* SiGe (space group No. 187): HSE06 hybrid DFT theoretical band gap 0.95 eV; vs expt.: Si0.5Ge0.5 (alloy, amorphous): optical gap 1.45 eV (film, hydrogenated a-Si,Ge:H, about 50 at.% Ge, glow discharge, Tauc plot)
* La6LuScO2 (space group Fm-3m), +1% biaxial strain in the (001) plane, other dimensions held: MACE-MPA-0 (machine-learned potential) (remark: without LO-TO splitting) top optical phonon 271 cm-1
* LaIn2BiTe2S2 (space group P2/m): GGA-PBEsol energy of formation -0.71 eV/atom
* BaTaBiO₆ (space group No. 149): MS-PBEl energy of formation -2.09 eV/atom